DFT results

formula	case	functional	remark	log10 of the forward rate constant in s⁻¹ (200 °C)	log10 of the forward rate constant in s⁻¹ (300 °C)	log10 of the forward rate constant in s⁻¹ (400 °C)	log10 of the reaction probability per collision from the gas (300 °C, if the layer doesn't block it)
reaction Mo(CH2CHCH2)Cp(CO)2* → MoCp(CO)2* + CH2CHCH2* on Mo(110) precovered with 4.6 NH per nm²	A = 1.75 nm²	harmonic transition-state theory on rev-vdW-DF2	this method missed its lab check on clean surfaces' barriers; the barrier may be too high, as the path starts above the reactants' lowest state; the saddle has no imaginary mode on a rigid slab; may be too fast, as any rise to the separated fragments isn't counted	6.9	7.9	8.6	0.0